Simulation summary

We ran r²SCAN on potassium tantalate (No. 148) and found that its relative energy vs. the Pm3̄m polymorph is 49.22 meV/atom.

We ran DFT-LDA on CoPdNi2N (P4/mmm) and found that its volume is 10 Å³/atom.

When lithium thioindate (No. 140) is calculated with AM05, the enthalpy of formation is -0.7 eV/atom.

We ran HSE on Ta2Nb2CN (P3m1) and found that its enthalpy of formation is -0.8 eV/atom.

We ran PBEsol on HSE06 bands + spin-orbit coupling on TiSi₂C₃ (No. 156) (-2% uniaxial strain along [0001]) and found that its hole mobility μh at 300 K (averaged over directions) is 136.7 cm2/V·s, its hole mobility parallel to the applied stress at 300 K is 134.3 cm2/V·s and its mean transverse hole mobility μh (⊥ loading axis, T = 300 K) is 137.9 cm2/V·s.

When SrPtAs (No. 109) is calculated with SCAN, the enthalpy of formation is -1.2 eV/atom.

When Ga₂AlPSb₂ (No. 119) is calculated with PET-MAD-S 1.6 (machine-learned potential), the volume is 26 Å³/atom.

We ran PET-OMat-S (machine-learned potential) on TiTa₃Si₂ (No. 42) and found that its lowest zone-centre optic mode frequency (negative when imaginary) is 106.3 1/cm.

When Rh3As2 (P-3m1) is calculated with rMS-RPBEl, the density of states N(E) averaged over approximately EF ± 0.2 eV is 1.075 states/eV per atom.

We ran PET-OMAD-S (machine-learned potential) on Ti3Ru (Pm-3n) and found that its volume is 15 Å³/atom.

We ran r²SCAN on rhombohedral antimony (No. 166) and found that its lattice parameter a is 4.339 Å, its lattice parameter c is 11.68 Å, its D_calc is 6.373 g/cc, its average nearest-neighbor distance ⟨dNN⟩ is 2.920 Å and its mean Sb–neighbor distance (3 nearest neighbors) is 2.920 Å. In the lab, it shows a = 4.307, c = 11.273 Å (rhombohedral, hexagonal axes) and a density of 6.7 g/cm³ (antimony, A7 (arsenic type)).

We ran GGA-PBEsol on Mn3AgN (P-4m2) and found that its lattice parameter a is 3.904 Å, its lattice parameter c is 3.786 Å, its D_calc is 8.248 g/cc and its average nearest-neighbor distance ⟨dNN⟩ is 2.073 Å.

We ran r2SCAN+rVV10 on Ti₄Se₇S (No. 8) and found that its density of states N(E) averaged over approximately EF ± 0.4 eV is 0.295 states/eV per atom.

We ran r²SCAN on ZrAuLi₂ (No. 25) and found that its calculated bandgap energy is 0.0 eV.

We ran GGA-PBEsol on BaPdNiGa (R3m) and found that its enthalpy of formation is -0.5 eV/atom.

We ran GGA-PBEsol on CsRbAu2Te2Se4 (C2) (+0.5% uniaxial strain along [100]) (remark: without LO-TO splitting) and found that its top zone-centre optical mode is 230 1/cm.

When InAl₃P₃Sb (No. 156) (on the lattice of GaAl3P3Sb) is calculated with GGA-PBEsol (remark: without LO-TO splitting), the top zone-centre optical mode is 469 1/cm.

We ran GGA-PBEsol on Li₃Ti₃Ir₃SnSi₂ (No. 44) (+2.25% biaxial strain in the (100) plane, other dimensions held) (remark: without LO-TO splitting) and found that its top zone-centre optical mode is 470 1/cm.

We ran DFT-LDA on CaTlSeCl (No. 160) and found that its calculated bandgap energy is 2.3 eV.

When Ba2Br5 (Ibam) (-1.5% biaxial strain in the (001) plane) is calculated with GGA-PBEsol, the lowest zone-centre optic mode frequency (negative when imaginary) is 46.38 1/cm.

When Hg₃Zn₂SeTe₄ (No. 160) is calculated with HSE, the calculated bandgap energy is 0.3 eV.

We ran r²SCAN on Si7C (P-4m2) (at 10 GPa) and found that its volume is 16 Å³/atom.

We ran AM05 on Tl₂MgSiS₄ (No. 121) and found that its volume is 24 Å³/atom.

We ran HSE on β-CoGa (+2.25% shear strain between [001] and [110]) (remark: without LO-TO splitting) and found that its top zone-centre optical mode is 256 1/cm.